Computed values

Q: What does HSE06 give for Zr₂O₂SeS [P4/nmm, #129]?
A: The calculated minimum vertical gap between the valence and conduction bands is 1.67 eV.

Q: What does HSE06 give for Pr₃CBr₅ [C2/m, #12] (remark: 4f levels left out)?
A: The calculated minimum vertical gap between the valence and conduction bands is 2.88 eV and the bandgap calculated with spin–orbit coupling (SOC) is 2.73 eV.